First-principles data

Crystal	Space group	Case	Functional	Electron affinity (EA) [eV]
(11-20) TlCrVI6 surface	P312, No. 149	10.6 Å slab	HISS	5.05
(110) TlCuHfS3 surface	Cmcm, No. 63	3.5 Å slab	HSE06	3.82